Computed values

cubic Y2O3 in Ia-3, N–Si defect pair (N_O–Si_Y), charge +4, C1 symmetry, local vibrational mode: the 6th highest of 6, shared by the defect's N and Si
functional: r2SCAN
remark: its lab check passed, but had no case like this
Δω_harm (²⁸Si→³⁰Si at defect Si): -3.9 cm^-1
change in harmonic vibrational frequency on ¹⁵N labelling of the ¹⁴N atom of the defect: -8.9 cm^-1
¹⁶O → ¹⁸O isotope shift of the harmonic frequency for an O atom 1.48 Å from the defect N atom: -7.1 cm^-1

hydroxylated monoclinic HfO2(001) surface bearing 7.6 bridging OH per nm², reaction O-H* + O-AlMe2* → (O)2AlMe* + CH4 (later ligand exchange; following O-H* + AlMe3 → O-AlMe2* + CH4; the grafted Al is bonded to two O and one OH of the surface), lateral cell size 1.06 nm²
functional: transition-state theory on HSE06-D3(BJ)//r2SCAN+rVV10
remark: r2SCAN+rVV10 missed its lab check on barriers
log₁₀ k at 100 °C (barrier crossing, k in s⁻¹): 4.5
log₁₀ k at 200 °C (barrier crossing, k in s⁻¹): 6.2
log₁₀ k at 300 °C (barrier crossing, k in s⁻¹): 7.4
log₁₀ k at 400 °C (barrier crossing, k in s⁻¹): 8.1

beta-Ga2O3 in C2/m, S–vacancy defect pair (S_O–v_Ga), on an Ga site with 4 O neighbours (mean 1.84 Å) and an O site with 4 Ga neighbours (mean 2.01 Å), total moment 1 μB at q = +2 and 0 μB at q = +1, metastable geometry at q = +2 and +1
functional: r2SCAN
remark: it has rearranged away from the named sites; one charge is never the lowest (negative U); the same atoms are lower as another defect; the host also self-traps holes; such energies were too low in their lab check
E_opt (vertical), hole photoionization to the valence band from charge +2: 2.08 eV

gaseous HfCl2(OMe)2, name: dichlorodimethoxohafnium
functional: binary-encounter-Bethe (BEB) theory on G0W0 levels//ωB97X-D3(BJ)
remark: not checked against measurements
total electron-impact ionization cross section at 100 eV: 19.9 Å²
total electron-impact ionization cross section at 200 eV: 16.0 Å²
total electron-impact ionization cross section at 500 eV: 9.43 Å²
total electron-impact ionization cross section at 1000 eV: 5.73 Å²